First-principles data

r2SCAN meta-GGA run on amorphous In-Zn oxide (In:Zn = 1:2), Zn atom (bonded to 4 O; 3.92 Å from the defect) at interstitial H (charge +1; as a hydroxyl; nearest metals Zn at 2.4 Å, Zn at 2.5 Å, Zn at 2.6 Å, In at 2.7 Å and Zn at 3.0 Å) (remark: such values missed their lab check; a learned potential made the glass) finished: ⁶⁷Zn NMR quadrupolar coupling parameter C_Q = -17.7 MHz, ηQ = 0.27
DFT (PBEsol) run on amorphous HfO2 surface model (OH coverage = 6.7 nm⁻²), band of the torsion of OH bonded to Hf (one mode per cell) at the reacting site before the step O-H* + HfCl4 → O-HfCl3* + HCl, cell covering 1.2 square nanometres (remark: such values missed their lab check in r2SCAN+rVV10; one small patch, and a learned potential made the glass) finished: band position (harmonic approximation) = 706 cm⁻¹
r2SCAN+rVV10 run on individual Na atom on the (0001) surface of Hf (remark: this method missed its lab check on barriers; the program warned about an electronic state; the slab's magnetism may be an artefact) finished: ΔE_hop, easy direction = 0.027 eV
RPBE run on a regular Si-O bond near the interface of HfSiO4 on Si(001), 0.1 Å into the Si from interface 1, the upper (001) face of Si against HfSiO4, total charge 0, reaction: Si-O + H2 → Si-H + H-O (remark: one path at one site in one model; not checked against measurements) finished: activation barrier in the forward direction = 2.13 eV, reverse energy barrier = 1.03 eV, reaction energy ΔEr (EFS − EIS) = 1.10 eV